Formula	Space group	System	Theory	Result
monoclinic Ga2In4P3As3	Cm, no. 8	-0.75% uniaxial strain along [001]	MACE-MPA-0 (machine-learned potential)	E_strain 0.341 meV atom⁻¹; uniaxial normal stress (compression negative) -0.556 GPa
tetragonal Ru2TaTi	P4/mmm, no. 123	at 2 GPa	MACE-MPA-0 (machine-learned potential)	lowest zone-center optical phonon frequency (negative if imaginary) 103.0 cm^-1